Simulation summary

PtV₄S₈ (platinum vanadium sulfide) in P6₃/mmc; r²SCAN; states at Fermi level with spin-orbit coupling 0.41 per eV per atom; cohesive energy with spin-orbit coupling 4.57 eV/atom
NaCuPu₂O₈ (sodium copper plutonium oxide) in P1̄; r²SCAN; states at Fermi level with spin-orbit coupling 0.06 per eV per atom
Pd₅Pt intermetallic in C2/m; r²SCAN; states at Fermi level with spin-orbit coupling 1.66 per eV per atom
Mo₂NiPt intermetallic in Pmm2; r²SCAN; states at Fermi level with spin-orbit coupling 0.74 per eV per atom
VPd₃Pt₄ intermetallic in I4/mmm; r²SCAN; states at Fermi level with spin-orbit coupling 1.19 per eV per atom
NiZnSn intermetallic in F4̄3m; r²SCAN; states at Fermi level with spin-orbit coupling 0.42 per eV per atom
NdNi₂Sn₂ intermetallic in P4/nmm; r²SCAN; states at Fermi level with spin-orbit coupling 0.57 per eV per atom
TlCu2O2(SeO4)2 in C2/m; r²SCAN; states at Fermi level with spin-orbit coupling 0.07 per eV per atom
Ba2Pt6GaP in R-3m; r²SCAN; states at Fermi level with spin-orbit coupling 0.43 per eV per atom
ordered Hf₀.₅Ti₀.₅Cu₂ in Cmmm; r²SCAN; states at Fermi level with spin-orbit coupling 0.27 per eV per atom; cohesive energy with spin-orbit coupling 4.49 eV/atom
Hf₃AuC (hafnium gold carbide) in Pm3̄m; r²SCAN; states at Fermi level with spin-orbit coupling 0.34 per eV per atom
Hf3Fe4As4 in Pm; r²SCAN; states at Fermi level with spin-orbit coupling 0.27 per eV per atom
CuAuIn in Imma; r²SCAN; states at Fermi level with spin-orbit coupling 0.28 per eV per atom
hcp Pb; r²SCAN; states at Fermi level with spin-orbit coupling 0.64 per eV per atom
Ca₄GeSb in P4/mmm; r²SCAN; states at Fermi level with spin-orbit coupling 0.45 per eV per atom
HfTaMo intermetallic in Imma; r²SCAN; states at Fermi level with spin-orbit coupling 0.98 per eV per atom
Au₆InSn intermetallic in I4/mmm; r²SCAN; states at Fermi level with spin-orbit coupling 0.33 per eV per atom
Ca2Pd2Sn in C2/c; r²SCAN; states at Fermi level with spin-orbit coupling 0.63 per eV per atom
Ba₃Mg₃Sn₈ intermetallic in Immm; r²SCAN; states at Fermi level with spin-orbit coupling 0.36 per eV per atom
La₄RuSn₈ intermetallic in Pmm2; r²SCAN; states at Fermi level with spin-orbit coupling 0.63 per eV per atom
Y2Pt3Si2 in Pbam; r²SCAN; states at Fermi level with spin-orbit coupling 0.23 per eV per atom; cohesive energy with spin-orbit coupling 5.98 eV/atom
Mg₃GaSn₂ intermetallic in C2/c; r²SCAN; states at Fermi level with spin-orbit coupling 0.37 per eV per atom
Hf₄AlC₂ (hafnium aluminum carbide) in Cmcm; r²SCAN; states at Fermi level with spin-orbit coupling 0.39 per eV per atom; cohesive energy with spin-orbit coupling 6.87 eV/atom
K2AgAuTe2 in P-6m2; r²SCAN+rVV10; states at Fermi level with spin-orbit coupling 0.008 per eV per atom
La₂PdAu₃In₄ intermetallic in P4̄m2; r²SCAN; states at Fermi level with spin-orbit coupling 0.56 per eV per atom
LaMnSb₃ (lanthanum manganese antimonide) in Pbcm; r²SCAN+rVV10; states at Fermi level with spin-orbit coupling 0.33 per eV per atom
Co₂PdPt₈ intermetallic in C2/m; r²SCAN; states at Fermi level with spin-orbit coupling 0.97 per eV per atom
HfNiRhPd intermetallic in Pmmm; r²SCAN; states at Fermi level with spin-orbit coupling 0.59 per eV per atom
YPtGe (yttrium platinum germanide) in P6̄m2; r²SCAN; states at Fermi level with spin-orbit coupling 0.48 per eV per atom
ordered LaPd₂Sb₀.₅P₁.₅ in P4̄m2; r²SCAN; states at Fermi level with spin-orbit coupling 0.53 per eV per atom
NiIr intermetallic in R3̄m; r²SCAN; states at Fermi level with spin-orbit coupling 1.15 per eV per atom; cohesive energy with spin-orbit coupling 5.42 eV/atom
TaRuRhGe (tantalum ruthenium rhodium germanide) in I4̄m2; r²SCAN; states at Fermi level with spin-orbit coupling 0.19 per eV per atom